Within r2SCAN meta-GGA, Hf2S (P6_3/mmc) (biaxial ε_∥ = -1.5%, (0001) plane) is found to have a lowest q = 0 optical phonon frequency ν_opt (minus sign if imaginary) of 77.78 cm^-1.
AuCOBr (Pmmn) was studied in r²SCAN+D3(BJ), where its lowest q = 0 optical phonon frequency ν_opt (minus sign if imaginary) equals 19.05 cm^-1.
Within HSE06 hybrid DFT, W6AlGe (Pm-3) is found to have a lowest q = 0 optical phonon frequency ν_opt (minus sign if imaginary) of 114.7 cm^-1.
Zn3MgS4 (Amm2) was studied in r2SCAN meta-GGA, where its lowest q = 0 optical phonon frequency ν_opt (minus sign if imaginary) equals 69.39 cm^-1, its average ε_∞ equals 4.981 and its isotropically averaged refractive index n(λ → ∞) equals 2.232.
ZnSrO2 (Pnma) (at a pressure of 8 GPa) was studied in HSE06 hybrid DFT, where its lowest q = 0 optical phonon frequency ν_opt (minus sign if imaginary) equals 37.29 cm^-1.
PbFe2Ca3O9 (P-3m1) (lattice parameters set to Ba3Fe2PbO9 values) was studied in PET-OMat-S (machine-learned potential), where its lowest q = 0 optical phonon frequency ν_opt (minus sign if imaginary) equals -168.1 cm^-1.
Within DFT (PBEsol), WNb5 (C2/m) is found to have a lowest q = 0 optical phonon frequency ν_opt (minus sign if imaginary) of 133.3 cm^-1.
Within DFT (PBEsol), hexagonal Cr2N is found to have a lowest q = 0 optical phonon frequency ν_opt (minus sign if imaginary) of 174.0 cm^-1.
CoNiO2 (R-3m) ((0001) in-plane biaxial strain of +3.6%, no out-of-plane cell relaxation) was studied in MACE-MPA-0 (machine-learned potential), where its lowest q = 0 optical phonon frequency ν_opt (minus sign if imaginary) equals 129.4 cm^-1.
AgMgF4 (I4/mcm) was studied in DFT (PBEsol), where its lowest q = 0 optical phonon frequency ν_opt (minus sign if imaginary) equals -28.74 cm^-1.
CuBC4N4 (P-43m) (-4.5% uniaxial strain along [001]) was studied in MACE-MPA-0 (machine-learned potential), where its lowest q = 0 optical phonon frequency ν_opt (minus sign if imaginary) equals 98.44 cm^-1.
Within MACE-MPA-0 (machine-learned potential), Ta2BiInO8 (P-1) (biaxial ε_∥ = +0.8%, (001) plane) is found to have a lowest q = 0 optical phonon frequency ν_opt (minus sign if imaginary) of 49.81 cm^-1.